Calculated properties

With RPBE//rev-vdW-DF2, we obtain for the bond-breaking step O$_3$* → O$_2$* + O* on oxygen-precovered ruthenium (10-15), 8.9 O nm⁻² (in-plane cell area 1.35 nm²) (remark: the layer rearranges into a higher form than its reference, and a lower one may exist; the search may have missed a lower arrangement of the layer; the barrier may be far too high, as the top wasn't joined to the reactant; any barrier to entering the layer is left out; no saddle, as the path falls straight to the products) an E$_a$,app along the proposed path (gas-phase reactant as reference) of -1.23 eV. Calculations on the gas-phase ligand exchange WH3Br2 + SiH4 → WH4Br + SiH3Br with transition-state theory with Eckart tunneling on r²SCAN-D4//ωB97X-D3(BJ) (remark: not checked against measurements; strong spin-orbit coupling is left out) yield a log₁₀[k$_∞$(100 °C)/(cm³ molec⁻¹ s⁻¹)] of -21.2, a log₁₀[k$_∞$(200 °C)/(cm³ molec⁻¹ s⁻¹)] of -19.6, a log₁₀[k$_∞$(300 °C)/(cm³ molec⁻¹ s⁻¹)] of -18.6 and a log₁₀[k$_∞$(400 °C)/(cm³ molec⁻¹ s⁻¹)] of -17.8. Calculations on MeOH adsorbed on β-Si3N4(0001) with 6.0 Si-H and 6.0 NH per nm² (non-dissociative adsorption, θ = 0.67 nm⁻²) with r²SCAN+rVV10 yield an E$_{def}$,surf of 0.17 eV, an adsorbate contribution to the deformation energy of 0.00 eV, an adsorbate-surface interaction energy E$_{int}$ at the adsorbed geometry of -0.67 eV, a nonlocal vdW term of the adsorption energy of -0.17 eV, a zero-point energy change upon adsorption (ΔZPE) of 0.05 eV and a highest harmonic wavenumber of the adsorbate of 3540 cm⁻¹. With r²SCAN molecular dynamics, we obtain for the recoil ejection of Hf from the surface of non-crystalline HfO$_2$ bearing 6.7 OH nm⁻², then with Cl in place of OH at 3.3 nm⁻² (kick along the outward normal to the Hf atom, which has 5 Hf-O and 2 Hf-Cl bonds to the surface and lies 3.39 Å below the highest atom, 1.19 nm² cell at 0 K, one trajectory after a recoil of 15.57 eV, the departing fragment being the kicked atoms with any ligands that hung on them, less any that have broken away) (remark: may be off, as the trajectory didn't conserve energy well; a learned potential made the glass) a decelerating force on the departing fragment at 494.31 fs of 4.47 eV/Å and a decelerating force on the departing fragment at 556.88 fs of 0.67 eV/Å. Calculations on the aqueous cleavage of the Si-O bond of SiF3-OAl(OH)3⁻ (a cluster model of a silicate of Al) by water (helped by H3PO4) (microsolvated by 3 extra waters, 1 mol/L etchant, associative route) with r²SCAN-D4/SMD//B3LYP-D4 (remark: this method missed its lab check; in ωB97M-V/SMD it lies below a neighboring minimum, so is no barrier from that side; includes the metal's uptake of water; the metal may hold too few waters; forms with a further bridge, which can be much lower, were left out) yield a ΔG(TS4) vs. separated reactants (H transfer, 25 °C) of -19.4 kJ mol⁻¹. With rev-vdW-DF2, we obtain for the AbC BaC structure of the antiparallel (AP) bilayer with MgBr$_2$ above SnSe$_2$ (site letters run upward, cations lowercase and anions uppercase, layers constrained to equal in-plane lattice constants) (remark: not checked against measurements; sensitive to the choice of valence shells) an energy referenced to the AbC AcB stacking order of 1.31 meV per unit cell and an interlayer spacing d (between the facing atomic planes) of 3.220 angstrom. With rev-vdW-DF2, we obtain for the band of the Si-O stretch of OH bonded to Si (the lower in wavenumber of 2 such; one mode per cell) at the reacting site after the step Zn-O-H* + Hf(NMe2)4 → Zn-O-Hf(NMe2)3* + HNMe2 (earlier: ZnMe2 binds at O-H and loses Me as CH4, then H2O replaces the grafted group's Me with OH, releasing CH4) on α-cristobalite SiO2(101) with 4.9 single silanols per nm² (1.6 nm² cell) (remark: not checked against measurements; the product may have lower forms) a surface-normal component of the infrared intensity per cell of 49 km/mol. Calculations on the complex formed by C-site P and Si-site vanadium in 4H-silicon carbide (4H polytype, charge 0, spin 1, on the quasi-cubic site of C and the quasi-cubic site of Si, about C3v symmetry, nucleus: P with 3 Si at 2.15 to 2.16 Å and 1 V at 2.28 Å, part of the defect, 2.28 Å from the atom with the most spin) with DD-PBE0 on HSE06 geometries (remark: the isotropic part lacks core polarization) yield an isotropic ³¹P hyperfine coupling constant of -69.2 MHz and a ³¹P anisotropic hyperfine coupling constant b (A∥ = a + 2b) of -0.47 MHz. With HSE06, we obtain for Pt$_{Hf}$ in ordered Hf$_{0.5}$Zr$_{0.5}$O$_2$ [#4] (alloy with an ordered atomic arrangement) (remark: a charge may not be stable; the carriers may be the host's own) a most positive stable charge state of 2 e. Calculations on adsorbed cyclo[C(CH$_3$)(SiI)CHCHCHCH] on ScSi(010) with Sc/Si termination (lattice axes ordered c < a < b) with rev-vdW-DF2 (remark: some starts fell apart, so it may be short-lived) yield a shortest adsorbate-surface Si-Si bond length of 2.57 angstrom, a nearest surface Sc distance from adsorbate Si of 2.58 angstrom, a nearest surface Sc distance from adsorbate I of 2.90 angstrom, a nearest surface Sc distance from adsorbate C of 2.15 angstrom, a nearest surface Sc distance from adsorbate H of 1.97 angstrom and a longest C-C bond length in the adsorbate of 1.55 angstrom. With ωB97M-V/C-PCM//B3LYP-D4, we obtain for the SiF$_3$-CH$_2$F cluster (modelling a low-k film, as deposited or after a plasma) undergoing Si-C bond cleavage by OH⁻ in water (microsolvated by 3 extra waters, 1 mol/L etchant, associative route) (remark: this method missed its lab check; the change with temperature is unreliable) a log10 k (Eyring, per bond, k in s⁻¹, 80 °C, 1 M etchant) of -6.3. Calculations on substitutional Co on Al sites at the IrAl(110)/O-terminated α-quartz SiO$_2$(0001) coincidence interface (solute coverage 1 atom per 1.27 nm², 10:6 coincidence cell, 0° rotation, SiO$_2$ strained 1.4% and -0.6%) with RPBE (remark: not checked against measurements; an idealized interface, with no sites tried inside the SiO2; the partner has distorted) yield a min E$_{seg}$ vs. substitutional solute in bulk IrAl (E$_{seg}$ < 0: segregation favored) of 0.46 eV. With PBEsol ΔSCF on r²SCAN geometries, we obtain for Ti on Hf's site next to a vacancy of Hf in HfSiO4 [I41/amd] (charge -2, atom: O with 1 O at 1.49 Å, 1 Si at 1.71 Å and 1 Hf at 2.32 Å, 2.3 Å from the defect) (remark: such values missed their lab check; less sure, as charge may have moved towards the hole) a binding-energy shift of the O 1s photoemission peak from its position in the defect-free material of 1.73 eV. With a mean-field microkinetic model on rev-vdW-DF2 (worse than guessing on published processes), we obtain for thermal ALD of CuAl2 on Al/Cu-terminated θ-CuAl2(101) from [Cu(Me-amd)]2, then AlH(CH3)2 (doses: 10 Pa for 2 s then 100 Pa for 10 s, with 5 s purges, Me-amd: N,N'-dimethylacetamidinate) (remark: this model missed its lab check; growth from the precursor alone may be false; the precursor already loosens a ligand as it lands; the model has no sink for the precursor's carbon, so any that stays limits growth; saturation is unsure, as dense layers rebuild the surface; the cycles deposit an excess of the co-reactant's metal, off the film's composition, with solid AlN favoured; the co-reactant alone keeps depositing its own metal) a net growth per cycle of aluminum at a deposition temperature of 200 °C of 67000 atoms/nm² and a net growth per cycle of copper at a deposition temperature of 200 °C of 3.4 atoms/nm². Calculations on a surface O atom (bonded to 3 Mo, and to Hf of the adsorbate; 0.1 Å above the adsorbate-free surface's top heavy atom; one of 2 alike) beside reacted Hf(NEtMe)4 (split into C9H24HfN3 (on Mo and O) and C3H8N (on Mo)) on O(2×1)/Mo(110) with threefold-hollow adsorption at θ_O = 0.5 (adsorbed at an areal density of 0.55/nm²) with r²SCAN ΔSCF on r²SCAN+rVV10 geometries (remark: its lab check passed, but had no case like this; other products may be lower) yield a binding energy of the O 1s photoemission line (zero at the Fermi level, calibrated using one measured line) of 530.61 eV. With r2SCAN, we obtain for an O atom (bonded to 3 In and 1 Zn; 2.89 Å from the defect) at an O vacancy holding two H (charge +2; as one H on metal and a hydroxyl; the missing O was bonded to 2 In and 1 Ga; nearest metals Ga at 1.7 Å, In at 2.3 Å, In at 2.9 Å, In at 3.3 Å and Zn at 3.4 Å) in amorphous In-Ga-Zn oxide (In:Ga:Zn = 3:1:1) (remark: such values missed their lab check; a learned potential made the glass; includes a lasting rearrangement of the glass) a ¹⁷O NMR quadrupolar coupling parameter C_Q of 3.22 MHz and an EFG asymmetry parameter η of 0.33. With HSE06-D3(BJ)//r²SCAN+rVV10, we obtain for the reaction YH* + 2 F* → Y vacancy + YHF2(g) at a top Y atom (originally bonded to 3 O and 3 F) on fluorinated bixbyite Y2O3(111), with 3.1 F per nm² (1.94 nm² cell) (remark: not checked against measurements) an E$_{des}$ of the etch product of 8.53 eV. With RPBE ΔSCF on r²SCAN+rVV10 geometries, we obtain for a C atom (in C6H7; bonded to 3 C, and to Ni of the surface) of reacted Pt(MeCp)Me3 (split into C2H6Pt (on Ni and Si), C6H7 (on Ni and Si) and CH3 (on Si)) on bare Pnma-NiSi(010) (shortest cell edge along b) (adsorbed at an areal density of 0.89/nm²) (remark: not checked against measurements; the thin slab distorts; the surface is metastable, as it has a lower form; other products may be lower) a core-level C 1s binding-energy shift (relative to C bonded to 3 C and Pt in gaseous Pt(MeCp)Me3, after adding the adsorbate-free surface's work function) of -1.39 eV. Calculations on argon trapped by the aluminum vacancy in Al$_3$Ru$_2$ [#139] (vacancy-trapped Ar, energetically preferred among inequivalent Al sites, 5 Ru and 9 Al nearest neighbours, vacancy creation counted, relative to Ar gas, extracted Al to the pure element) with RPBE on rescaled r²SCAN geometries (remark: not checked against measurements) yield a solution energy without ZPE correction of 8.75 eV and a ΔE$_{sol}$ (with r2SCAN ZPE correction) of 8.79 eV. With r²SCAN ΔSCF on r²SCAN+rVV10 geometries, we obtain for an O atom (bonded to C and Hf, and to Zr of the surface; one of 2 alike) of intact adsorbed Hf(OMe)4 on hydroxylated m-ZrO$_2$(-111) slab with 4.5 bridge-bonded OH per nm² of surface (adsorbed at an areal density of 0.75/nm²) (remark: not checked against measurements; a bond of the surface opens) an O 1s BE shift (ref. O bound to C and Hf in Hf(OMe)4 vapor) of -0.66 eV, an initial-state part of the O 1s shift (relative to O bonded to C and Hf in gaseous Hf(OMe)4) of 0.66 eV and a final-state (screening) part of the O 1s shift (relative to O bonded to C and Hf in gaseous Hf(OMe)4) of -1.32 eV. With r²SCAN+rVV10, we obtain for Zn/Ti co-substituted wurtzite AlN with cation-site fractions of 16.7% Zn and 16.7% Ti ((0001) layer under equibiaxial strain of +3%, one Al$_{32}$Zn$_8$Ti$_8$N$_{48}$ special quasi-random cell, domain-wall-free polarity inversion through the h-BN-like layered structure) a saddle-point volume per cation site of 20.03 Å³, an axial ratio c/a of the saddle-point configuration of 1.337 and a computed band gap (at the transition state) of 0.34 eV. With HSE06, we obtain for Al$_{Ge}$–N$_{O}$ in quartz-type germanium dioxide (charge 0, spin 1, about C1 symmetry, nucleus: Al with 3 O at 1.70 to 1.71 Å and 1 N at 1.97 Å, part of the defect, 1.97 Å from the atom with the most spin) (remark: the isotropic part lacks core polarization) a ²⁷Al Fermi contact coupling A$_{iso}$ of -13.3 MHz and a b(²⁷Al) = (A$_∥$ − A$_{iso}$)/2 of 1.31 MHz. Calculations on C$_{Al}$–V$_{O}$ in α-alumina [#167] (total spin moment of 0 μB in the +1 charge state and 1 μB in the 0 charge state, with a metastable structure in the +1 charge state) with DD-r²SCAN (remark: it has rearranged away from the named sites; one charge is never the lowest (negative U); such barriers missed their lab check, and real ones can be far lower) yield a classical electron-capture energy barrier from the crossing of the configuration-coordinate curves, initial charge +1 of 1.76 eV, a Marcus barrier for conduction-band electron capture by the +1 charge state of 1.46 eV, a classical hole capture barrier at charge 0 from the configuration coordinate diagram of 1.47 eV and a hole capture barrier from Marcus theory (initial charge state 0) of 1.21 eV. Calculations on perovskite CaTiO3 with 1 In for Ti and 1 F for O in 8 formula units (lowest arrangement found, stress-free, space group P1, pseudocubic axes a ≤ b ≤ c, single domain at 0 K and fixed strain) with r²SCAN+rVV10 with PBEsol's Born charges and ε∞ (remark: this method missed its lab check; functionals disagree on how polar it is; the cell is polar, so this may be a frozen ferroelectric's response; r2SCAN+rVV10 overestimates undoped CaTiO3's permittivity) yield a Tr(ε$_{static}$)/3 of 115, an ε$_a$(0) of 119, a b-axis static k value of 142 and a total (ionic + electronic) dielectric constant in the c direction of 84.7.